Calculations on ordered Ba$_{0.5}$Sr$_{0.5}$Ge$_2$Sb$_2$ [P2/m] with LDA (remark: doubtful: it includes the strain energy of another functional's geometry) yield a ΔH$_{mix}$ relative to SrGe$_2$Sb$_2$ (R$\bar{3}$m) and BaGe$_2$Sb$_2$ (R$\bar{3}$m) of 0.286 meV/atom.